Compound, Space group, Case, Theory, Remark, Result
AlN (aluminum nitride), -, "Ge-Si pair (Ge_Al–Si_Al), charge -1, spin 1/2, about Cs symmetry", DFT-HSE06, this charge is never the stable one, integrated spin density summed over all Al sites 0.22 electrons; integrated spin density summed over all Ge sites 0.44 electrons; integrated spin density summed over all N sites 0.33 electrons; integrated spin density summed over all Si sites 0.01 electrons
α-Al2O3, R-3c, "interstitial Co, charge 0, spin 1/2, about C1 symmetry", DD-PBE0 on HSE06 geometries, this charge is never the stable one, integrated spin density summed over all Al sites -0.14 electrons; integrated spin density summed over all Co sites 1.16 electrons; integrated spin density summed over all O sites -0.03 electrons